A Mo_{W}^0 center in a sheet of WMo2S6 (36 atoms per supercell) was studied in r²SCAN+D3(BJ), where its ionisation energy equals 6.09 eV.
Within PBE+D3(BJ), an atomically thin sheet of monoclinic GeSSe (P21/m) (1 monolayer) is found to have an ionisation energy of 5.66 eV.